formula & system & functional & remark & minimum Al–O bond length [angstrom] & longest Al–O bond [angstrom] & Al(surface)-O(adsorbate) bond distance [angstrom] \\
\hline
am-Al$_{2}$O$_{3}$ with a surface OH concentration of 7.2 per nm² & surface Al atom (bonded to 5 O, and to O of the adsorbate; 1.9 Å below the adsorbate-free surface's top heavy atom) beside intact adsorbed tBuOH, coverage 0.90 × 10¹⁴ cm⁻² & r2SCAN+rVV10 & one small patch, and a learned potential made the glass; the surface is metastable, as it has a lower form & 1.83 & 2.10 & 1.99 \\